DFT results

## zirconium trisulfide (ZrS3) in No. 11
Boltzmann equation in r2SCAN+rVV10 results
ratio of coherence conductivity κc to total lattice thermal conductivity κL at 300 K (BTE with the r2SCAN functional): 1.00 %
ratio of largest to smallest principal lattice thermal conductivity at 300 K from the phonon Boltzmann equation at the r²SCAN level: 12.84
lowest directional κL at 300 K (r2SCAN+vdW): 1.81 W m⁻¹ K⁻¹
average frequency-normalised phonon broadening at 300 K from r2SCAN including dispersion interactions: 1.1 %
κl,avg (300 K, phonon BTE, r2SCAN): 12.22 W m⁻¹ K⁻¹

## δ′-SrSiO3 in P21/c
Boltzmann equation in r2SCAN results
ratio of coherence conductivity κc to total lattice thermal conductivity κL at 300 K (BTE with the r2SCAN functional): 18.16 %
ratio of largest to smallest principal lattice thermal conductivity at 300 K from the phonon Boltzmann equation at the r²SCAN level: 1.30
lowest directional κL at 300 K (r2SCAN): 1.90 W m⁻¹ K⁻¹
mean phonon Γ/ω at 300 K (r2SCAN BTE): 2.34 %
κl,avg (300 K, phonon BTE, r2SCAN): 2.20 W m⁻¹ K⁻¹

## SnBiSbO6 in No. 149
Boltzmann equation in r2SCAN results
ratio of coherence conductivity κc to total lattice thermal conductivity κL at 300 K (BTE with the r2SCAN functional): 4.44 %
ratio of largest to smallest principal lattice thermal conductivity at 300 K from the phonon Boltzmann equation at the r²SCAN level: 1.29
minimum principal component of κph(300 K) from the BTE at the r²SCAN level: 5.03 W m⁻¹ K⁻¹
mean phonon Γ/ω at 300 K (r2SCAN BTE): 1.30 %
avg. lattice thermal conductivity (LTC) at 300 K with the r2SCAN meta-GGA: 6.01 W m⁻¹ K⁻¹

## spinel Sc2ZnSe4
Boltzmann equation in r2SCAN+rVV10 results
ratio of coherence conductivity κc to total lattice thermal conductivity κL at 300 K (BTE with the r2SCAN functional): 3.57 %
ratio of largest to smallest principal lattice thermal conductivity at 300 K from the phonon Boltzmann equation at the r²SCAN level: 1.00
minimum principal component of κph(300 K) from the BTE at the r²SCAN level: 6.81 W m⁻¹ K⁻¹
mean phonon Γ/ω at 300 K (r2SCAN BTE): 1.26 %
κl,avg (300 K, phonon BTE, r2SCAN): 6.81 W m⁻¹ K⁻¹
average lattice thermal conductivity at 300 K for a grain size of 50 nm (r2SCAN+rVV10): 2.9 W m⁻¹ K⁻¹